FeCoNi$_{5}$ (R3m, rhombohedral) by EAM (force field) -> lowest optical phonon at the zone centre (negative if imaginary) 57.90 cm⁻¹
BaRhPb$_{3}$ (I4mm, tetragonal) by PET-OMat-S (machine-learned potential) -> volume 30.2 Å³/atom
VRh2 (I4/mmm) by DFT (r2SCAN) -> volume 13.5 Å³/atom
Na$_{2}$CO$_{3}$ (P2$_{1}$/m, monoclinic) by DFT-PBEsol -> calculated band gap 3.75 eV
CH3SiNO (Pnma), on the lattice of CH3GeNO by r²SCAN+D3(BJ) -> mean distance to the nearest neighbour 1.349 Å, mean distance from the Si site to its 3 nearest neighbours 1.475 Å
C$_{34}$H$_{16}$ (P2$_{1}$/c, monoclinic), under biaxial strain of -2.25% in the (001) plane by SCAN+rVV10 -> calculated band gap 1.54 eV
Si$_{3}$CGe$_{2}$ (P$\bar{4}$m2, tetragonal) by DFT (r2SCAN) -> density of states within about 0.4 eV of the Fermi level 0.072 states/eV per atom
Sr$_{2}$Pd$_{4}$As$_{3}$ (I$\bar{4}$m2, tetragonal), under biaxial strain of -0.5% in the (001) plane by DFT (r2SCAN) -> lattice constant a 4.316 Å, lattice constant c 20.05 Å, density 7.341 g/cm³, mean distance to the nearest neighbour 2.655 Å, shortest distance from Sr to its first shell of neighbours 3.253 Å, longest distance from Sr to its first shell of neighbours 3.529 Å